GaSb in F$\bar{4}$3m, (110) equi-biaxial tensile straining with free Poisson relaxation perpendicular to the plane
functional: DFT (r2SCAN)
average in-plane true stress at 0.8% biaxial strain: 0.92 GPa
average in-plane true stress at 2% biaxial strain: 2.20 GPa
average in-plane true stress at 4% biaxial strain: 4.13 GPa
average in-plane true stress at 6% biaxial strain: 5.69 GPa
average in-plane true stress at 8% biaxial strain: 6.94 GPa
average in-plane true stress at 10% biaxial strain: 7.88 GPa